DFT results

- AgAuBi2 (space group Immm): PBEsol+D3(BJ) (remark: doubtful: it includes the strain energy of another functional's geometry) formation energy 0.15 eV/atom
- Ni4TiSnO8 (space group F-43m): LDA (remark: not the ground state; doubtful: it includes the strain energy of another functional's geometry) formation energy -1.66 eV/atom
- CuGeAl$_2$S$_5$ (space group P3m1, trigonal): rev-vdW-DF2 formation energy -0.75 eV/atom
- Zr$_4$ZnGeC$_2$ (space group P$\bar{6}$m2, hexagonal): SevenNet-0 (machine-learned potential) formation energy -0.71 eV/atom